When CH₂CNC adsorbed on O-precovered Ru(0001) with 9.8 O atoms per nm² (in-plane cell area 1.02 nm²) is calculated with optB88-vdW//rev-vdW-DF2 (remark: the same calculation in rev-vdW-DF2 missed its lab check on clean surfaces), the formation energy (against CH4(g), NH3(g) and H2(g)) is 5.34 eV and the change in adsorption energy from the clean surface (positive if weaker) is 1.51 eV. We ran HISS on interstitial O in amorphous Ga-Zn oxide (Ga:Zn = 1:1) (at a site where it rests at charge 0 as a peroxide ion, with O bonded to Ga at 1.94 Å, Zn at 2.05 Å, Zn at 2.06 Å, and O bonded to Zn at 1.95 Å, Zn at 2.33 Å, Zn at 2.41 Å, Fermi level at the conduction band minimum, against ½O2) (remark: a learned potential made the glass; not checked against measurements, and a related check on crystals missed; a single hole may be bound too weakly; one site in one model) and found that its formation energy (charge -1) is -0.53 eV. When the F_O defect in a-In-Ga-Zn-O with a cation ratio of In:Ga:Zn = 3:1:1 (O site with d(O–Zn) = 1.92 Å and d(O–In) = 2.06, 2.08 Å in the defect-free cell, ε_F at CBM, μ = ½E(F₂) and ½E(O₂)) is calculated with HSE06 (relaxed in HSE06) (remark: a learned potential made the glass; not checked against measurements; one site in one model), the formation energy (charge +1) is -1.26 eV. We ran r2SCAN+rVV10//rev-vdW-DF2 on CHCHCHCHCH on Cu(111) (remark: the same calculation in rev-vdW-DF2 missed its lab check) and found that its formation energy (against CH4(g) and H2(g)) is 6.88 eV.